First-principles data

HgSe<sub>4</sub> (space group P3<sub>1</sub>21), temperature: 600, bands: hse06, carriers: electrons, doping: 19
functional: derived from AMSET without the carriers' screening of phonons (r²SCAN's bands fitted to HSE06's, with spin-orbit coupling), and from the phonons' Boltzmann equation (r²SCAN+rVV10)
maximum n-type thermoelectric figure of merit at 600 K (κ<sub>L</sub> scaled from 300 K): 0.96

Mo2P (space group P-62m)
functional: r²SCAN
magnetic moment: 0.00 μB per atom

CdSb2I2 (space group R-3m), temperature: 300
functional: r²SCAN+D4
largest principal value of the r2SCAN BTE lattice thermal conductivity tensor at 300 K: 2.70 W m-1 K-1
average lattice thermal conductivity κ<sub>L</sub> at 300 K without isotope scattering (Boltzmann transport equation, r2SCAN): 1.86 W m-1 K-1
proportion of heat-carrying phonon scattering due to four-phonon interactions in an r2SCAN BTE calculation at 300 K: 16.0 %
mean free path above which phonons carry half of the heat at 300 K (Boltzmann transport, r²SCAN): 16.9 nm
lattice thermal conductivity along the a axis at 300 K from the Boltzmann transport equation with r2SCAN: 2.70 W m-1 K-1
κ<sub>L</sub> along b at 300 K (r2SCAN, phonon BTE): 2.70 W m-1 K-1

Sm<sub>6</sub>Ni<sub>15</sub>As<sub>10</sub> (space group P6<sub>3</sub>/m)
functional: r²SCAN+rVV10
volumetric mass density: 8.78 g/cm^3
energy above the convex hull of competing phases: 6 meV per atom
electronic DOS g(E<sub>F</sub>): 0.66 per eV per atom